{"compound": "GdSiO", "space_group": "R3̄m", "method": "hybrid DFT (HSE06)", "highest spin moment of any atom [Bohr magnetons]": 6.849}
{"compound": "EuOBr", "space_group": "P4/nmm", "system": "+0.8% uniaxial strain along [001]", "method": "HSE06+D3(BJ)", "highest spin moment of any atom [Bohr magnetons]": 5.913}